{"formula": "amorphous InGaZnO4 quenched at 3 K/ps", "case": "In atom (bonded to 6 O; 3.84 Å from the defect) at interstitial H (charge +1; as a hydroxyl; nearest metals Zn at 2.4 Å, Zn at 2.4 Å, In at 2.6 Å, Zn at 2.7 Å and In at 2.9 Å)", "xc": "HSE06 on r2SCAN geometries", "remark": "such values missed their lab check, which had only other elements; a learned potential made the glass", "C_Q (e²qQ/h) of ¹¹⁵In [MHz]": 260}